Formula & Symmetry & System & Method & Result \\
\hline
D03 Fe$_{3}$Ge & - & -2.4% uniaxial strain along [111] & PBEsol+DMFT & long-time d-shell moment in the paramagnet (maximum over sites) 2.397 μB; highest instantaneous on-site magnetic moment of the d electrons 2.642 μB \\
epsilon-titanium monoxide & - & +4.5% biaxial strain in the (0001) plane & PBEsol+DMFT & long-time d-shell moment in the paramagnet (maximum over sites) 0.076 μB; highest instantaneous on-site magnetic moment of the d electrons 1.479 μB; ratio of the quasiparticle effective mass to the band mass 1.248 \\
tetragonal VNb$_{2}$W$_{3}$ & P4/mmm & - & PBEsol+DMFT & long-time d-shell moment in the paramagnet (maximum over sites) 0.132 μB; highest instantaneous on-site magnetic moment of the d electrons 1.784 μB; ratio of the quasiparticle effective mass to the band mass 1.067 \\
CdI2-type palladium ditelluride & - & - & PBEsol+DMFT & long-time d-shell moment in the paramagnet (maximum over sites) 0.035 μB; highest instantaneous on-site magnetic moment of the d electrons 0.805 μB; ratio of the quasiparticle effective mass to the band mass 1.017 \\
trigonal V$_{2}$Ta & P$\bar{3}$m1 & - & PBEsol+DMFT & long-time d-shell moment in the paramagnet (maximum over sites) 0.411 μB; highest instantaneous on-site magnetic moment of the d electrons 1.925 μB; ratio of the quasiparticle effective mass to the band mass 1.321 \\
CoAuAgIn2 & P3m1 & - & PBEsol+DMFT & long-time d-shell moment in the paramagnet (maximum over sites) 0.861 μB; highest instantaneous on-site magnetic moment of the d electrons 1.581 μB; ratio of the quasiparticle effective mass to the band mass 2.058 \\
rhombohedral Li$_{3}$NbS$_{3}$Te & R3m & +2% biaxial strain in the (0001) plane & PBEsol+DMFT & long-time d-shell moment in the paramagnet (maximum over sites) 0.019 μB; highest instantaneous on-site magnetic moment of the d electrons 1.667 μB \\
A15 trichromium silicide & - & - & PBEsol+DMFT & long-time d-shell moment in the paramagnet (maximum over sites) 0.145 μB; highest instantaneous on-site magnetic moment of the d electrons 1.922 μB; ratio of the quasiparticle effective mass to the band mass 1.242 \\
tetragonal ordered Sr$_{0.5}$Ca$_{0.5}$RuSi & P4mm & - & PBEsol+DMFT & long-time d-shell moment in the paramagnet (maximum over sites) 0.029 μB; highest instantaneous on-site magnetic moment of the d electrons 1.374 μB; ratio of the quasiparticle effective mass to the band mass 1.056 \\
Co4AlIn2Ge & Pmmm & - & PBEsol+DMFT & long-time d-shell moment in the paramagnet (maximum over sites) 0.401 μB; highest instantaneous on-site magnetic moment of the d electrons 1.398 μB; ratio of the quasiparticle effective mass to the band mass 1.735 \\
rhombohedral HfMo$_{2}$Si$_{2}$C$_{5}$ & R3m & - & PBEsol+DMFT & long-time d-shell moment in the paramagnet (maximum over sites) 0.228 μB; highest instantaneous on-site magnetic moment of the d electrons 1.767 μB; ratio of the quasiparticle effective mass to the band mass 1.173 \\
HfTiAl2 & P4/mmm & +4.5% shear strain between [001] and [110] & PBEsol+DMFT & long-time d-shell moment in the paramagnet (maximum over sites) 0.303 μB; highest instantaneous on-site magnetic moment of the d electrons 1.642 μB; ratio of the quasiparticle effective mass to the band mass 1.185 \\
AlB2-type niobium diboride & P6/mmm & - & PBEsol+DMFT & long-time d-shell moment in the paramagnet (maximum over sites) 0.000 μB; highest instantaneous on-site magnetic moment of the d electrons 1.678 μB; ratio of the quasiparticle effective mass to the band mass 1.064 \\
HfW2TiO8 & Cmmm & on the lattice of HfZr2TiO8 & PBEsol+DMFT & long-time d-shell moment in the paramagnet (maximum over sites) 0.099 μB; highest instantaneous on-site magnetic moment of the d electrons 1.164 μB; ratio of the quasiparticle effective mass to the band mass 1.027 \\
YCo2Zn & R3m & - & PBEsol+DMFT & long-time d-shell moment in the paramagnet (maximum over sites) 0.519 μB; highest instantaneous on-site magnetic moment of the d electrons 1.473 μB; ratio of the quasiparticle effective mass to the band mass 1.792 \\
anti-CdI2-type dititanium oxide & P$\bar{3}$m1 & - & PBEsol+DMFT & long-time d-shell moment in the paramagnet (maximum over sites) 0.061 μB; highest instantaneous on-site magnetic moment of the d electrons 1.575 μB; ratio of the quasiparticle effective mass to the band mass 1.220 \\
V3GaO8 & Cm & -1.2% uniaxial strain along [010] & PBEsol+DMFT & long-time d-shell moment in the paramagnet (maximum over sites) 1.027 μB; highest instantaneous on-site magnetic moment of the d electrons 1.704 μB \\
rhombohedral SnGeMoSiO$_{6}$ & R3 & - & PBEsol+DMFT & long-time d-shell moment in the paramagnet (maximum over sites) 1.807 μB; highest instantaneous on-site magnetic moment of the d electrons 2.153 μB \\
cubic Mn$_{2}$NiGa & - & - & PBEsol+DMFT & long-time d-shell moment in the paramagnet (maximum over sites) 3.527 μB; highest instantaneous on-site magnetic moment of the d electrons 3.690 μB \\
rhombohedral InCrO$_{2}$ & R$\bar{3}$m & - & PBEsol+DMFT & long-time d-shell moment in the paramagnet (maximum over sites) 2.925 μB; highest instantaneous on-site magnetic moment of the d electrons 3.066 μB \\
hexagonal Fe$_{3}$GaSi$_{2}$ & P6/mmm & - & PBEsol+DMFT & long-time d-shell moment in the paramagnet (maximum over sites) 1.054 μB; highest instantaneous on-site magnetic moment of the d electrons 1.925 μB; ratio of the quasiparticle effective mass to the band mass 2.700 \\
MoPt2 & Immm & -1.5% uniaxial strain along [100] & PBEsol+DMFT & long-time d-shell moment in the paramagnet (maximum over sites) 0.112 μB; highest instantaneous on-site magnetic moment of the d electrons 1.782 μB; ratio of the quasiparticle effective mass to the band mass 1.079 \\
orthorhombic Zr$_{2}$Nb$_{2}$CN$_{3}$ & Cmmm & - & PBEsol+DMFT & long-time d-shell moment in the paramagnet (maximum over sites) 0.110 μB; highest instantaneous on-site magnetic moment of the d electrons 1.616 μB; ratio of the quasiparticle effective mass to the band mass 1.076 \\
CoPd & P4/mmm & - & PBEsol+DMFT & long-time d-shell moment in the paramagnet (maximum over sites) 1.843 μB; highest instantaneous on-site magnetic moment of the d electrons 1.963 μB \\